DFT results

bixbyite indium oxide, substitutional nickel on the indium site (Ni_In), charge 0, spin 1/2, on the In site with 6 O at a mean 2.18 Å, about Ci symmetry, nucleus: Ni with 6 O at 1.96 to 2.18 Å, part of the defect and with the most spin / r2SCAN on HSE06 geometries (remark: not checked against measurements) / quadrupole coupling eQVzz/h of ⁶¹Ni: -29.5 MHz
monoclinic hafnium oxide, interstitial nickel atom (Ni_i), charge -1, spin 1/2, about C1 symmetry, nucleus: Ni with 3 O at 1.94 to 2.14 Å and 5 Hf at 2.56 to 2.71 Å, part of the defect and with the most spin / DD-PBE0 on HSE06 geometries (remark: not checked against measurements; this charge is never the stable one) / quadrupole coupling eQVzz/h of ⁶¹Ni: 35.3 MHz
4H-silicon carbide, substitutional nickel on the silicon site (Ni_Si), 4H polytype, charge 0, spin 1, on the hexagonal site of Si, about Cs symmetry, nucleus: Ni with 4 C at 1.95 to 1.97 Å, part of the defect and with the most spin / HSE06 (remark: not checked against measurements) / quadrupole coupling eQVzz/h of ⁶¹Ni: 35.0 MHz / field-gradient asymmetry η: 0.40